DFT results

CsCl-type PdAl / DFT (PBE) / formation enthalpy: -0.87 eV atom⁻¹; vs lab value: PdAl (phase not stated): formation enthalpy = -185 kJ/mol
Mn2O3 [Pbca] / LAK / theoretical bandgap: 0.58 eV; vs lab value: Mn2O3 (ζ, perovskite, P-1): band gap = 0.45 eV (direct)